First-principles data

Formula  Space group  Functional  Result
carlinite (Tl2S)  -  r2SCAN+rVV10  net magnetic moment 0.00 μB/atom
Cu4SnP10  R3m  r2SCAN+rVV10  bulk modulus 68 GPa